DFT results

Within r2SCAN with half a core hole, an O atom (of a hydroxyl; neighbours Ga at 1.93 Å (which has 5 O), In at 2.12 Å (5 O); H at 0.993 Å; 0.99 Å from the defect) at interstitial H (charge +1; as a hydroxyl; nearest metals Ga at 2.4 Å, In at 2.6 Å, In at 2.6 Å, In at 2.9 Å and In at 3.2 Å) in amorphous In-Ga oxide (In:Ga = 1:1) (remark: such values missed their lab check; a learned potential made the glass) is found to have an O K-edge absorption onset shift relative to the same atom without the defect of 1.70 eV and an O K-edge XAS spectral centroid relative to that of the same atom in the absence of the defect of 1.51 eV. An O atom (neighbours Zn at 1.93 Å (which has 4 O), Zn at 1.94 Å (4 O), Zn at 1.97 Å (4 O), Zn at 1.97 Å (4 O); 2.82 Å from the defect) at an O vacancy (charge 0; the missing O was bonded to 1 In and 3 Zn; nearest metals Zn at 1.7 Å, In at 1.9 Å, Zn at 2.1 Å, Zn at 2.4 Å and Zn at 3.2 Å) in a-InZnO (In:Zn = 1:3) was studied in LAK with a full core hole on r2SCAN geometries (remark: such values missed their lab check; a learned potential made the glass; it may ionize in a larger cell), where its O K-edge absorption onset shift relative to the same atom without the defect equals -0.09 eV and its O K-edge XAS spectral centroid relative to that of the same atom in the absence of the defect equals 0.07 eV. An O atom (neighbours Ga at 1.84 Å (which has 4 O), Ga at 1.89 Å (4 O), In at 2.17 Å (5 O); 2.66 Å from the defect) at an O vacancy (charge 0; the missing O was bonded to 3 Ga; nearest metals Ga at 1.6 Å, Ga at 1.6 Å, Ga at 2.4 Å, Ga at 3.2 Å and Zn at 3.4 Å) in amorphous In-Ga-Zn oxide (In:Ga:Zn = 1:2:1) was studied in r2SCAN with a full core hole (remark: such values missed their lab check; a learned potential made the glass), where its O K-edge absorption onset shift relative to the same atom without the defect equals -0.23 eV and its O K-edge XAS spectral centroid relative to that of the same atom in the absence of the defect equals 0.06 eV. An O atom (neighbours In at 2.17 Å (which has 5 O), In at 2.22 Å (5 O), In at 2.28 Å (4 O), In at 2.32 Å (6 O); 3.64 Å from the defect) at an O vacancy (charge 0; the missing O was bonded to 3 In; nearest metals In at 1.5 Å, In at 1.8 Å, In at 3.0 Å, In at 3.6 Å and In at 3.7 Å) in In<sub>2</sub>O<sub>3</sub> with an amorphous structure was studied in r2SCAN with a full core hole (remark: such values missed their lab check; a learned potential made the glass), where its O K-edge absorption onset shift relative to the same atom without the defect equals -0.33 eV and its O K-edge XAS spectral centroid relative to that of the same atom in the absence of the defect equals -0.16 eV.